DFT results

With HSE06-D3(BJ)//r2SCAN+rVV10 with a ωB97M-V cluster correction, we obtain for the etch step (*O)2SiF2 + H2S(g) → (*O)SiF2(SH) + *OH (H2S breaking the Si-O back bond; once the site has reacted with 1 HF) on hydroxylated (101) face of α-cristobalite (SiO₂) bearing 4.9 Q³ silanols per nm² (1.63 nm² cell) (remark: r2SCAN+rVV10 missed its lab check on barriers; a higher saddle may lie on the way) an activation barrier relative to the adsorbed reactants of 1.97 eV, a transition-state energy minus the sum of the isolated reactant energies of 1.47 eV and a ΔE‡_rev of 1.01 eV.